DFT results

| Formula | Symmetry | System | Theory | Remark | ⁶⁷Zn isotropic hyperfine interaction A$_{iso}$ [MHz] | ⁶⁷Zn dipolar hyperfine coupling T (A∥ = a$_{iso}$ + 2T) [MHz] |
|---|---|---|---|---|---|---|
| wurtzite zinc(II) oxide | P6$_3$mc, no. 186 | Cu$_\text{Zn}$-Sn$_\text{Zn}$ pair, charge +2, spin 1/2, about C1 symmetry, nucleus: Zn with 4 O at 1.93 to 2.06 Å, 3.32 Å from the atom with the most spin | PBEsol on HSE06 geometries | the isotropic part lacks core polarization | -4.01 | 0.68 |